Simulation summary

revPBE gives a NiAs-type CrTe(10-10) slab (film thickness 3.5 Å) (remark: doubtful: it includes the strain energy of another functional's geometry) a specific surface energy of 0.21 J m-2. PBEsol predicts that an ordered Mg0.5Zn0.5Se(11-20) slab (space group P3m1) (film thickness 4.1 Å) has a specific surface energy of 0.36 J m-2.